Calculated properties

trigonal Sr<sub>2</sub>LaFe<sub>3</sub>O<sub>9</sub> in P-3m1 | PBEsol+DMFT | highest long-lived on-site d-electron moment in the paramagnetic (PM) phase 3.990 μB | largest instantaneous d-shell magnetic moment 4.115 μB
ZrSnO4 in I-4m2, (100) surface, 5.9 Å film | LDA (remark: doubtful: it includes the strain energy of another functional's geometry) | surface formation energy 1.16 J m⁻²
orthorhombic CaAgGe<sub>2</sub>(110) surface in Pnma, slab thickness = 9.2 Å | LDA (remark: doubtful: it includes the strain energy of another functional's geometry) | surface formation energy 1.07 J m⁻²
monoclinic La<sub>4</sub>Pd<sub>2</sub>Sn<sub>5</sub> in C2/m, yttrium-for-lanthanum substitution (Y<sub>La</sub>) (15-fold site), sublattice concentration 1/12 | r²SCAN | lattice parameter a 14.74 Å | b lattice parameter 4.672 Å | c 11.28 Å | doped-site bond distance d<sub>avg</sub>, averaged over the 15 nearest neighbours 3.577 Å | atomic volume change ΔΩ/Ω<sub>0</sub> -0.775 %
tetragonal Au<sub>5</sub>Ni<sub>4</sub> in I4/mmm | SevenNet-0 (machine-learned potential) (remark: doubtful: it relaxed to a cell whose proportions differ from the given one's by over 8%) | bulk modulus B 153 GPa
tetragonal V<sub>8</sub>Rh in I4/mmm, neutral vanadium vacancy defect (Va<sub>V</sub>) (next to 8 V), Rh-rich limit, 27-atom supercell | MACE-MPA-0 (machine-learned potential) | defect formation enthalpy ΔH<sub>f</sub> 2.72 eV
stannite-type Cu<sub>2</sub>ZnSnS<sub>4</sub>, phosphorus-for-copper substitution (P<sub>Cu</sub>), sublattice concentration 1/8 | r²SCAN | lattice parameter a 5.415 Å | c 11.09 Å | doped-site bond distance d<sub>avg</sub>, averaged over the 4 nearest neighbours 2.486 Å | atomic volume change ΔΩ/Ω<sub>0</sub> 2.443 %
tetragonal LaIr<sub>4</sub>Ge<sub>6</sub>(001) surface in I-42m, slab thickness = 8.9 Å | GGA-PBEsol | computed band-gap energy 0.00 eV